Calculated properties

amorphous InGaZnO4 cooled from the melt at 270 K/ps, In atom (with a share of the trapped electrons; neighbours O at 2.09, 2.22, 2.25 and 2.26 Å; nearest metal In at 2.68 Å; 2.05 Å from the defect) at an O vacancy (charge 0; the missing O was bonded to 3 In and 1 Ga; nearest metals In at 1.5 Å, In at 2.1 Å, In at 2.4 Å, Ga at 2.8 Å and In at 3.7 Å) / r²SCAN ΔSCF (remark: not checked against measurements; a learned potential made the glass) / ΔBE(In 3d) relative to the In mean in the defect-free film -0.03 eV